| crystal | space group | system | theory | remark | result |
|---|---|---|---|---|---|
| the gas-phase protolysis Ti(CH3)2Cp2 + HI → Ti(CH3)Cp2I + CH4 | - | - | PW6B95-D3(BJ)//ωB97X-D3(BJ) | the same calculation in ωB97M-V missed its lab check on transition metals' reaction enthalpies | molar reaction enthalpy Δ_rH at T = 298 K -196.1 kJ/mol |
| gallium arsenide GaAs | F-43m, cubic | Ga-site Sn at the 30° As-core Shockley partial, Burgers vector 1/6⟨112⟩, line along ⟨110⟩, glide plane (111), core structure: glide set, with its core atoms paired along the line, one defect per 16.0 Å of line | r²SCAN | - | Sn nearest-neighbour distance at the dislocation core (q = -1) 2.56 angstrom; net atomic charge of Sn at the dislocation core from Löwdin population analysis, charge state -1 0.49 e; distance r from the core center, most stable site, charge state -1 1.8 angstrom; ΔV/V (Voronoi) of its most favorable site in the clean core (q = -1) -0.6 % |
| In-Ga-Zn oxide (amorphous, 3:1:2 metal atomic ratio) | - | O atom (bonded to 1 In, 1 Ga and 2 Zn; 3.21 Å from the defect) at an O vacancy holding one H (charge -1; as H on metal; the missing O was bonded to 1 In, 1 Ga and 2 Zn; nearest metals Ga at 2.0 Å, Zn at 2.1 Å, Zn at 2.1 Å, In at 2.5 Å and Ga at 3.3 Å) | HSE06 on r²SCAN geometries | such values missed their lab check; a learned potential made the glass; it may ionize in a larger cell; metals trap two of the electrons, and in HSE06 such forms are almost never as stable as charge +1 | nuclear quadrupole coupling constant C_Q of ¹⁷O -2.53 MHz |
| monoclinic HfO2 | P2_1/c, monoclinic | complex of substitutional Ba on the Hf site and substitutional N on the O site (Ba_Hf–N_O), most stable geometry for each charge state | DD-r²SCAN | not checked against measurements | relaxation volume for q = -1, E_F at the VBM 19.5 Å3; relaxation volume for q = -1, E_F at the CBM 18.2 Å3; change in formation energy per unit tensile biaxial strain in the (001) plane for charge state -1 with the Fermi level at the valence band maximum -342 meV/%; dE_f/dε (uniaxial stress ∥ [100], tensile ε > 0, q = -1, E_F = E_VBM) -99 meV/% |
| layered hexagonal (held flat) ZnO with Ga on 8.33% of the cation sites and compensating vacancies on 4.17% of the cation sites | - | stress-free, one quasi-random Zn42Ga4O48 cell | HSE06 on r²SCAN+rVV10 geometries | not checked against measurements | VBM relative to wurtzite, aligned at the anions -0.29 eV; ΔE_c relative to wurtzite (anion-aligned) 0.05 eV |
| the reaction Ni(CH2CHCH2)2* → Ni(CH2CHCH2)* + CH2CHCH2* on Al/Ni-terminated NiAl(110) precovered with 2.1 CH3CH(CH2)CH3 per nm² | - | 0.94 nm² cell | RPBE//rev-vdW-DF2 | the reactant is unbound in this method, so this means little; the top lies below the separated reactants or products | E_TS − E_IS, with the adsorbed reactant as initial state -0.02 eV |
| the reaction Si2H6* → SiH3SiH2* + H* on Si-terminated IrSi(011) (axes b < a < c) precovered with 5.1 F per nm² | - | 1.57 nm² cell | optB88-vdW//rev-vdW-DF2 | the same calculation in rev-vdW-DF2 missed its lab check on clean surfaces' barriers; an adsorbed state may be short-lived; it may split as it lands | E_TS − E_IS, with the adsorbed reactant as initial state 0.14 eV |
| amorphous In-Zn-O with In:Zn = 1:1 | - | O atom (bonded to 2 In and 2 Zn at 1.96 to 2.23 Å), defect-free, melt-quenched sample 6 | LAK on r²SCAN geometries | such values missed their lab check; a learned potential made the glass; the sign means little, as η is near 1 | nuclear quadrupole coupling constant C_Q of ¹⁷O 1.61 MHz |
| 4H-SiC | P6_3mc, hexagonal | substitutional B on the C site (B_C), 4H polytype, charge +1, C3v symmetry, atom: the defect's B, with 4 Si as neighbours | RPBE at r²SCAN's lattice | may depend on the cell's size and k-points | ω_E (stiffest axis, all other atoms clamped) 759 cm^-1 |
| adsorbate-free (100) surface of Si0.5Ge0.5 with p(2×2)-ordered tilted dimers | - | In atom (in CH3In; bonded to C, and to Si and Ge of the surface) of reacted InMe3 (split into CH3In (on Ge and Si), CH3 (on Ge) and CH3 (on Si)), at a coverage of 0.82/nm² | r²SCAN+rVV10 | one random arrangement of the alloy; other products may be lower | d(In–C) 2.17 angstrom; In(adsorbate)-Si(surface) bond distance 2.63 angstrom; In(adsorbate)-Ge(surface) bond distance 2.70 angstrom; z − z(top heavy atom of the adsorbate-free surface) 1.2 angstrom |
| reaction Rh(acac)(cod)* → Rh(cod)* + acac* on Rh(211) | - | acac: acetylacetonate, cod: 1,5-cyclooctadiene | r²SCAN+rVV10//rev-vdW-DF2 | this method puts whole depositions too far uphill; the slab's lower magnetic state isn't used | energy of reaction with all species adsorbed separately -0.70 eV |
| binding of C6H6O to [WO4]²⁻ in water to give [WO3(C6H5O)(OH)]²⁻ | - | ligand, in any protonation state: phenolate | ωB97M-V/SMD//B3LYP-D4 with no outer waters | not checked against measurements, and ωB97M-V/SMD's mean absolute error on binding constants is 9.3 log units | log K value for the reaction at 25 °C -5.8; Δ_rG° at 25 °C 32.9 kJ/mol |
| short-circuited VN(111)/Zn0.67Mg0.33O(0001)/VN(111) capacitor with a wurtzite film and N-terminated electrodes | - | thickness = 8 cation planes, lower-concentration cation in ordered zigzag chains, misfit strain applied to the rock-salt VN electrodes, abrupt interfaces and a single domain assumed | spin-polarized r²SCAN+rVV10 on geometries relaxed without spin | the same calculation in r2SCAN+rVV10 missed its lab check; an electrode reconstructed; includes any change in the interface's bonding | ferroelectric modulation of the electron barrier height (polarisation away from minus towards the electrode) -0.54 eV |
| sinoite (Si2N2O) | - | substitutional Cr on the Si site (Cr_Si), charge -1, spin 3/2, about C1 symmetry, nucleus: O with 1 Si at 1.59 Å and 1 Cr at 1.84 Å, 1.84 Å from the atom with the most spin | PBEsol on HSE06 geometries | - | isotropic ¹⁷O HFCC 1.66 MHz; electron–nuclear dipolar coupling constant T for ¹⁷O (A∥ = A_iso + 2T) -2.84 MHz; ¹⁷O quadrupolar coupling constant C_Q -2.66 MHz; integrated spin magnetization in the atom's Voronoi volume 0.072 electrons |
| bilayer of α-In2Se3-type Al2Se3 (fourfold side down) on α-In2Se3-type Al2Se3 (fourfold side up) in AcBbA CbBaC stacking | - | sites labeled bottom to top, uppercase for anions and lowercase for cations | optB86b-vdW | not checked against measurements | calculated VBM–CBM gap 1.57 eV |
| TiI4* + H* → TiI3* + HI* on Al3Ti(110) (Al termination, precovered with 17.1 H per nm²) | - | surface cell area 1.4 nm² | harmonic transition-state theory on RPBE//rev-vdW-DF2 | the surface itself rearranges; the layer rearranges into a higher form than its reference, and a lower one may exist; an adsorbed state may be short-lived; it may split as it lands; close to its periodic image, so may depend on the cell's size; the search may have missed a lower arrangement of the layer; may be too fast, as any rise to the separated fragments isn't counted | log10 of the forward rate constant in site⁻¹ s⁻¹ at 200 °C and unit coverages -0.3; log10 of the forward rate constant in site⁻¹ s⁻¹ at 300 °C and unit coverages 2.0; log10 of the forward rate constant in site⁻¹ s⁻¹ at 400 °C and unit coverages 3.7 |